Computed values

We ran optB88-vdW//r2SCAN+rVV10 on Mo(CO)6 adsorbed on aminated monoclinic HfO2(001), with 3.8 bridging NH2 and 3.8 bridging OH per nm² (1.06 nm² cell) (remark: not checked against measurements; the slab has a lower form) and found that its molecular ΔE_ads (negative for binding) is -0.66 eV.
We ran transition-state theory on optB88-vdW//r2SCAN+rVV10 on the reaction Ru(tmm)(CO)3 → Ru(tmm)(CO)2* + CO* (Ru(tmm)(CO)3 = tricarbonyl(trimethylenemethane)ruthenium) at a full inhibitor layer of butylsilane (bound by SiH3(nBu) → SiC4H11* + ½ H2; 5.6 per nm²) on bare TiN(100) (1.78 nm² cell, gas at 10 Pa) (remark: not checked against measurements; from a constrained structure, not a true saddle; its electronic state is in doubt; the final products' energy is unknown; with estimated vibrations) and found that its log10 of the net rate per site in s⁻¹ at 150 °C, for this reaction in the absence of competing ones is -67.5, its log10 of the net rate per site in s⁻¹ at 250 °C, for this reaction in the absence of competing ones is -55.0 and its log10 of the net rate per site in s⁻¹ at 350 °C, for this reaction in the absence of competing ones is -46.5.
We ran HSE06-D3(BJ)//r2SCAN+rVV10 on MoCl5 adsorbed on α-cristobalite SiO2(101) with 4.9 OCH3 per nm² (1.63 nm² cell) (remark: not checked against measurements) and found that its molecular ΔE_ads (negative for binding) is -0.82 eV.